Computed values

| formula | symmetry | method | states at the Fermi level per eV per atom of its element (Sr 4d) | states at the Fermi level per eV per atom of its element (Ag 4d) | states at the Fermi level per eV per atom of its element (Ga 4s) | states at the Fermi level per eV per atom of its element (Ga 4p) |
|---|---|---|---|---|---|---|
| Sr₂Ag₂Ga | C2/m, #12 | r2SCAN | 0.66 | 0.049 | 0.038 | 1.05 |